Simulation summary

Crystal	Case	Theory	Remark	Segregation energy E_seg relative to the centre of the film (negative if favourable) [eV per La]
free-standing HfO2 slab (parent phase: tetragonal P42/nmc, orientation: (101), cation layers: 6)	indexed on a 3.6 × 3.6 × 5.2 Å cell, bare, doped with 1 La for Hf and 1 F for O per 45 Å² cell, dopants in the outermost cation layer	LDA on r2SCAN+rVV10 geometries	the same calculation in r2SCAN+rVV10 missed its lab check; the doped film is only metastable; the doped film is only metastable with the dopants in the middle	-2.243
unsupported (-111) nanosheet comprising 6 cationic layers of m-Hf0.5Zr0.5O2 (P21/c)	Hf and Zr in alternate planes, bare, doped with 2 La for Hf and 1 O vacancy per 44 Å² cell, dopants in the second cation layer	r2SCAN on r2SCAN+rVV10 geometries	the same calculation in r2SCAN+rVV10 missed its lab check; includes a move of the O vacancy to the surface	-0.322